First-principles data

cubic VSrO<sub>3</sub> [Pm-3m] by r2SCAN => spin polarisation of the current, negative for the minority spin 100 %, lowest plasma frequency of any direction 3.27 eV, highest plasma frequency of any direction 3.27 eV, resistivity times mean free path 19.0 10⁻¹⁶ Ω m², resistivity times mean free path, along the best axis 19.0 10⁻¹⁶ Ω m², resistivity times mean free path, along the worst axis 19.0 10⁻¹⁶ Ω m²
AgYO<sub>2</sub> [R-3m], temperature: 300 by r2SCAN => lattice thermal conductivity along c at 300 K by the Boltzmann equation in r2SCAN 19.76 W/(m K), ratio of the lattice thermal conductivity to the linear expansion at 300 K in r2SCAN 4.45 MW/m
VSi<sub>2</sub> [Ccce], (010) facet by r2SCAN => surface energy 2.21 J/m2
InZn<sub>2</sub>SbO<sub>6</sub> [R3] by HSE06 => energy of formation -1.50 eV/atom
rutile RuO<sub>2</sub> by r2SCAN => density 7.03 g/cm³, energy above competing phases -208 meV/atom, cohesive energy 5.19 eV/atom, states at Fermi level 0.38 per eV per atom; vs experiment: density = 7.05 g/cm³ (tetragonal, 298 K), cohesive energy = 5.02 eV per atom (heats of formation)
Ni<sub>2</sub>HfCaSb<sub>2</sub> [P-4m2], temperature: 300 by r2SCAN => lattice thermal conductivity in its best direction at 300 K by the Boltzmann equation in r2SCAN 6.20 W/(m K), mean lattice thermal conductivity with one isotope of each element at 300 K by the Boltzmann equation in r2SCAN 5.94 W/(m K), share of the heat-carrying phonons' scattering that is by four-phonon collisions at 300 K by the Boltzmann equation in r2SCAN 4.7 %, free path beyond which half of the heat is carried at 300 K by the Boltzmann equation in r2SCAN 26.8 nm, lattice thermal conductivity along a at 300 K by the Boltzmann equation in r2SCAN 6.20 W/(m K), lattice thermal conductivity along b at 300 K by the Boltzmann equation in r2SCAN 6.20 W/(m K)
NbTi<sub>2</sub>C<sub>2</sub>N [P6<sub>3</sub>/mmc] by PBEsol => shear modulus 208 GPa, Young's modulus 506 GPa
TiBi<sub>8</sub>F<sub>6</sub> [C2/m], (20-1) facet by r2SCAN => surface energy 0.12 J/m2
Heusler Ru2TiSn [Fm-3m] by G0W0 with spin-orbit coupling => theoretical band gap 0.11 eV
HgCdAsI [Pna21], wavelength: 355, thickness: 2000, diameter: 80, bias: 5, gap: HSE06, bands: semilocal by HSE06, with r²SCAN's spin-orbit correction => theoretical band gap in the photodiode 2.29 eV
GeAs [P4/m], spin-paired calculation by r2SCAN => energy of formation -0.04 eV/atom
HgGe<sub>2</sub>O<sub>5</sub> [C2/c], (111) facet by r2SCAN => surface energy 0.70 J/m2